First-principles data

monoclinic PbTb₂Te₄ (space group #10) | r²SCAN+rVV10 | density: 6.95 g/cm3 | energy relative to competing phases: 35 meV/atom
orthorhombic GdPtZn₂ (space group #63), neutral point defect v_{Zn} | DFT-r2SCAN | vacancy-induced change in total magnetic moment: 0.01 Bohr magnetons
orthorhombic TaNbV (space group #42) | DFT-r2SCAN | maximum local magnetic moment: 1.24 Bohr magnetons | magnetic polarization J: 0.00 T | unsigned degree of spin polarisation at EF: 0.00 % | ferromagnetic stabilization energy relative to the lowest competing magnetic order: -36 meV per magnetic atom
trigonal Sr₃Ga₃Ge₂TaO₁₄ (space group #150), neutral point defect v_{O} | DFT-r2SCAN | vacancy-induced change in total magnetic moment: 0.00 Bohr magnetons
monoclinic Hf₂NbC₂ (space group #15), Mg at infinite dilution | DFT-r2SCAN | E_sol(Mg_C): 5.60 eV | ΔH_sol(Mg on C site) at saturation: 5.60 eV | Mg_C defect relaxation volume ΔV_rel: 11.9 Å3
hexagonal CaGa₅(11-20) (space group #191) | r²SCAN+rVV10 | surface formation energy: 0.55 J m⁻²
TaW7 (space group Im-3m), interstitial O | BEEF-vdW | Eb of one added O atom: -0.48 eV | relaxation volume of one O interstitial: 10.0 Å3 | change in the cell's net magnetic moment due to a single oxygen interstitial: 0.00 Bohr magnetons
orthorhombic Ag₃PSe₄ (space group #31) | DFT-HSE06 | calculated minimum direct band gap: 1.31 eV | calculated band gap in the presence of spin-orbit coupling: 1.31 eV | density: 5.50 g/cm3 | energy relative to competing phases: -21 meV/atom
orthorhombic CuCdAlTe₃ (space group #20) | a search for surface states (r²SCAN) (remark: may differ on a face or cut of like energy) | calculated total extent of surface states into the band gap: 0.00 eV | calculated extension of filled surface states into the gap from the valence band edge: 0.00 eV | calculated extension of empty surface states into the gap from the conduction band edge: 0.00 eV
cubic Y₂AgGa(211) (space group #225) | DFT-r2SCAN | surface formation energy: 1.25 J m⁻²
NaFeMo2O8 (space group C2/c) | r²SCAN+U | shear modulus μ: 21 GPa | Young's modulus of elasticity: 54 GPa
orthorhombic Pb₃ZrTi₂O₉ (space group #25) | r²SCAN+U | shear modulus μ: 45 GPa | Young's modulus of elasticity: 116 GPa
SrIr4B4 (space group P42/n) | DFT-r2SCAN | B0: 229 GPa
GeAs2Se4 (space group R-3m), interstitial Li | a hydrogen-like model (on r²SCAN+rVV10's band mass) (remark: a hydrogen-like estimate) | donor ionization energy ΔED from the conduction band edge: 0.00 eV | depth of the defect's deepest level from the nearer band edge: 0.00 eV
tetragonal Fe₅Co₄ (space group #139), compare: elements | DFT (LDA) | calculated Kohn–Sham gap in the local-density approximation (LDA): 0.00 eV
tetragonal NdBi₃ (space group #139) | r²SCAN+rVV10 (remark: 4f moments left out) | net magnetization: 0.00 μB per atom
Mg2CdTe3 (space group Cc), (010) surface | r²SCAN+D3 | ionization potential (semilocal DFT): 6.00 eV | electron affinity at the semilocal level: 3.53 eV
monoclinic Ca₃Ga₂O₆(010) (space group #7) | DFT-r2SCAN | ionization potential (IP): 5.49 eV
Ca8Mg8GeO4(AsO4)7F8 (space group C2), (201) surface | DFT-r2SCAN (remark: perhaps lowered by a distortion) | surface formation energy: 0.71 J m⁻²
trigonal palladium(II) metaarsenate (space group #162), point defect Niᵢ | DFT-r2SCAN (remark: for that concentration alone, with the framework broken) | Eb of one added Ni atom: -1.77 eV
La3Au7Ge4 (space group C2/m), (51-2) surface | DFT-r2SCAN (remark: perhaps lowered by a distortion) | surface formation energy: 0.83 J m⁻²
3R-Lu₂CCl₂ | the study of doping limits (r²SCAN+rVV10, against HSE06's band edges) | n-type Fermi-level limit below EC: -1.73 eV | p-type pinning energy relative to the VBM: 0.60 eV
Sb8Se9S3 (space group P-1), interstitial K | the study of a defect (r²SCAN+rVV10, against HSE06's band edges) | defect formation energy E_f (EF at midgap, most favorable chemical potentials): 1.41 eV | formation energy of the interstitial with the Fermi level at midgap, referenced to the pure element: -1.17 eV
hexagonal HfFe₆Ge₆ (space group #191) | DFT-r2SCAN | shear modulus μ: 88 GPa | Young's modulus of elasticity: 220 GPa
beta-distrontium silicate (space group #14) | r²SCAN0 | mean atomic volume: 13.8 Å³/atom
Sc2HfN3 (space group P-3m1) | DFT-r2SCAN | formation energy per atom: -2.15 eV atom⁻¹
orthorhombic La₃Ag₄Al₄ (space group #71) | DFT-r2SCAN | shear modulus μ: 24 GPa | Young's modulus of elasticity: 64 GPa
tetragonal TcAlGe (space group #139) | DFT-r2SCAN | density: 6.77 g/cm3 | energy relative to competing phases: 321 meV/atom | cohesive energy Ec: 4.71 eV atom⁻¹ | density of states at the Fermi energy: 0.45 per eV per atom
hexagonal DyCuPb (space group #186) | DFT-r2SCAN (remark: another defect is cheaper) | energy cost of the most favourable interchange of two atoms of different species: 1.98 eV
orthorhombic BaAl₄O₇ (space group #62) | r²SCAN, of the electrons alone, at long wavelengths | index of refraction (n): 1.671 | linear birefringence: 0.005
icosahedral boron arsenide (B₆As), (0001) surface | r²SCAN+rVV10 (remark: a learned potential puts a cut that couldn't be used 0.38 J/m² lower) | ionization potential (semilocal DFT): 6.65 eV | electron affinity at the semilocal level: 3.80 eV
tetragonal AgIn₇Te₄Se₁₆ (space group #82) | DFT-HSE06 | calculated band gap: 0.00 eV